formula & space group & system & functional & remark & lowest formation energy of an A$_B$ + B$_A$ antisite defect pair [eV] \\
\hline
Y$_2$Cu$_2$Cd & P4/mbm & - & r²SCAN & - & 1.19 \\
LiPr3Rh3 & Cmcm & - & r²SCAN & - & 1.00 \\
GdMnAl4 & Pmma & - & r²SCAN & - & 1.44 \\
Pd$_5$SiSb & P4/mmm & - & r²SCAN & - & 1.44 \\
ZnInGaO$_4$ & R3m & - & r²SCAN & - & -0.17 \\
Cs$_2$SnTe$_5$ & I4/mcm & - & r²SCAN & - & 1.31 \\
Co2VGa & Fm-3m & - & r²SCAN & - & 1.39 \\
Mn$_7$Ge & I4mm & - & r²SCAN & - & -0.38 \\
hexagonal TaSi$_2$ & - & - & r²SCAN & - & 4.89 \\
InGaTe3 & Cc & - & r²SCAN & - & 0.01 \\
heideite (FeTi$_2$S$_4$) & - & - & r²SCAN & - & 0.62 \\
SrMn$_2$As$_2$ & I4/mmm & elements: metals & r²SCAN & another defect is cheaper & 4.72 \\
RuMo2Te4 & P1 & - & r2SCAN+rVV10 & - & -0.43 \\
AgGe$_2$As$_3$ & Cc & - & r²SCAN & - & 0.77 \\
LuNi & Pnma & - & r²SCAN & another defect is cheaper & 4.25 \\
Nd$_2$PdSb$_4$ & P$\bar{4}$m2 & - & r2SCAN+rVV10 & another defect is cheaper & 1.98 \\
Fe3Pt4Cu & P4/mmm & - & r²SCAN & - & -0.06 \\
FeCoPt$_2$ & P4/mmm & - & r²SCAN & - & 0.31 \\
HfCo$_4$Ge$_2$ & P4$_2$/mnm & - & r²SCAN & - & 1.49 \\
La2Pb3 & P-1 & - & r²SCAN & - & 1.70 \\
cubic Laves phase CaPt$_2$ & - & - & r²SCAN & - & 3.59 \\
Ni$_6$ZnGa$_8$ & Pm$\bar{3}$m & elements: metals & r²SCAN & - & 0.03 \\
D88 Ti$_5$Si$_3$ & - & - & r²SCAN & - & 4.47 \\
NaAs & P212121 & - & r²SCAN & another defect is cheaper & 2.28 \\